Computed values

## Ge2Sb2Se5 [P-3m1, #164], P-3m1-type order, 14% pairs of dissimilar atoms
DFT-LDA results
remark: doubtful: it includes the strain energy of another functional's geometry
energy measured from that of the P-3m1 ordering with an unlike-pair fraction of 29%: 34.94 meV atom⁻¹

## In2Sn2Te5 [P3m1, #156], P3m1-type order, 36% pairs of dissimilar atoms
MACE-MPA-0 (machine-learned potential) results
remark: doubtful: it includes the strain energy of another functional's geometry
energy measured from that of the P-3m1 ordering with an unlike-pair fraction of 29%: 2.053 meV atom⁻¹